First-principles data

NiCp2 adsorbed on bare TiN(100), coverage 0.86 per nm², intact
functional: r2SCAN+rVV10
remark: this method missed its lab check; at best metastable, as a reacted form is lower in r2SCAN+rVV10
adsorption energy, negative when adsorption is favourable: -0.91 eV

AlH3(N(CH3)3) adsorbed on Al/Ir-terminated IrAl(110)
functional: RPBE//rev-vdW-DF2
remark: the same calculation in rev-vdW-DF2 missed its lab check
surface binding energy of the adsorbate, Eb (negative if bound): -2.75 eV
ΔE_form (ref. Al(s), CH4(g), NH3(g), H2(g)): 0.62 eV

Mn(EtCp)2 adsorbed on hydroxylated α-Al2O3(0001), with 15.3 bridging OH per nm², intact molecule, surface coverage 0.73 nm^-2
functional: r2SCAN+rVV10
remark: not checked against measurements
adsorption energy, negative when adsorption is favourable: -1.03 eV

BCl3/hydroxylated wz-ZnO(0001) with a bridging OH coverage of 5.6 nm⁻², intact molecule, surface coverage 0.92 nm^-2
functional: r2SCAN+rVV10
remark: not checked against measurements; the slab has an unscreened polarization field; at best metastable, as a reacted form is lower in r2SCAN+rVV10; a bond of the surface opens
adsorption energy, negative when adsorption is favourable: -2.83 eV

NiCp2 adsorbed on bare CoSi2(111), ending in a Si-Co-Si trilayer, intact molecule, surface coverage 0.91 nm^-2
functional: r2SCAN+rVV10
remark: not checked against measurements; partly dissociated, with a bond stretched by over 18%
adsorption energy, negative when adsorption is favourable: -1.37 eV

H2O on Si0.5Ge0.5(100) with Si–OH and Ge–H on every dimer, arranged on alternate sides of the row, intact molecule, surface coverage 0.82 nm^-2
functional: RPA+rSE@PBEsol//r2SCAN+rVV10
remark: not checked against measurements; one random arrangement of the alloy
adsorption energy, negative when adsorption is favourable: -0.67 eV

NH3 adsorbed on Ru(0001) precovered with 2.9 tmm per nm², 1.02 nm² cell, tmm: trimethylenemethane
functional: optB88-vdW//rev-vdW-DF2
remark: the same calculation in rev-vdW-DF2 missed its lab check on clean surfaces
surface binding energy of the adsorbate, Eb (negative if bound): -0.24 eV
ΔΔE_ads vs. clean surface (positive = weaker binding): 0.92 eV

Al(CH3CH(CH2)CH3)2(Me-AMD) adsorbed on the Al/Rh-terminated RhAl(110) surface, Me-amd: N,N'-dimethylacetamidinate
functional: rev-vdW-DF2
remark: this method missed its lab check
surface binding energy of the adsorbate, Eb (negative if bound): -2.02 eV
ΔE_form (ref. Al(s), CH4(g), NH3(g), H2(g)): 6.42 eV

HCl adsorbed on a free monolayer of MoSe2, coverage 0.66 per nm², intact
functional: rev-vdW-DF2//r2SCAN+rVV10
remark: not checked against measurements
adsorption energy, negative when adsorption is favourable: -0.16 eV

CH3C(CH2)CH3 adspecies on the Al termination of CuAl2(001) (theta phase)
functional: rev-vdW-DF2
remark: this method missed its lab check
surface binding energy of the adsorbate, Eb (negative if bound): -0.97 eV
formation energy with CH4(g) and H2(g) as reference states: 2.32 eV

SiH4 on non-hydrogen-terminated diamond(100)(2×1) with symmetric dimer rows, intact molecule, surface coverage 0.99 nm^-2
functional: HSE06-D3//r2SCAN+rVV10
remark: the same calculation in r2SCAN+rVV10 missed its lab check; at best metastable, as a reacted form is lower in r2SCAN+rVV10
adsorption energy, negative when adsorption is favourable: -0.28 eV

H2S on the clean bixbyite In2O3(111) surface, intact molecule, surface coverage 0.56 nm^-2
functional: ωB97M-V//r2SCAN+rVV10
remark: not checked against measurements; at best metastable, as a reacted form is lower in r2SCAN+rVV10
adsorption energy, negative when adsorption is favourable: -0.64 eV

Mo(CO)6 adsorbate on Mo3Si(110), Si-terminated
functional: optB88-vdW//rev-vdW-DF2
remark: the same calculation in rev-vdW-DF2 missed its lab check
surface binding energy of the adsorbate, Eb (negative if bound): -0.53 eV
ΔE_form (ref. Mo(s), CH4(g), H2O(g), H2(g)): 10.20 eV

SiH(NMe2)3 adsorbed on hydroxylated monoclinic HfO2(-111), with 2.3 terminal OH and 2.3 bridging OH per nm², coverage 0.76 per nm², intact
functional: r2SCAN+rVV10
remark: not checked against measurements
adsorption energy, negative when adsorption is favourable: -1.37 eV

Al(NMe2)3 adsorbed on bare Ge(100), with buckled dimers (p(2×2)), intact molecule, surface coverage 0.78 nm^-2
functional: HSE06-D3//r2SCAN+rVV10
remark: the same calculation in r2SCAN+rVV10 missed its lab check; counts from the monomer, though the vapour can be largely dimers
adsorption energy, negative when adsorption is favourable: -2.85 eV

dicobalt hexacarbonyl tert-butylacetylene adsorbed on bare NiSi(010), in the setting Pnma, whose b is the shortest axis, intact molecule, surface coverage 0.44 nm^-2
functional: vdW-DF2
remark: not checked against measurements; may include a relaxation of the slab itself; partly dissociated, with a bond stretched by over 18%; the thin slab distorts; the surface is metastable, as it has a lower form; a bond of the surface opens
adsorption energy, negative when adsorption is favourable: -1.07 eV